First-principles data

We ran RPBE//r2SCAN+rVV10 on the etch step (*Si)SiF3 + H2O(g) → *SiH + SiF3(OH)(g) (H2O breaking the last Si-Si back bond; once the site has reacted with 2 HF) on Si(100)-(2×1), with one H on each dimer atom (1.18 nm² cell) (remark: not checked against measurements) and found that its adsorption energy before reaction (negative if bound) is 0.06 eV, its reaction energy (from the separated reactants to the separated products) is -1.45 eV, its reaction energy (from the separated reactants to the adsorbed products, before desorption) is -1.24 eV and its desorption energy of the gaseous product is -0.21 eV.
We ran RPBE//r2SCAN+rVV10 on the reaction O-H* + Si(nPr)Cl3 → O-SiCl3* + C3H8 (first ligand exchange) on α-cristobalite SiO2(101) with 4.9 single silanols per nm² (1.63 nm² cell) (remark: not checked against measurements) and found that its adsorption energy before reaction (negative if bound) is 0.35 eV, its reaction energy (from the separated reactants to the separated products) is -0.90 eV, its reaction energy (from the separated reactants to the separated products, at the best site found) is -0.87 eV, its reaction energy (from the separated reactants to the adsorbed products, before desorption) is -0.58 eV and its desorption energy of the gaseous product is -0.32 eV.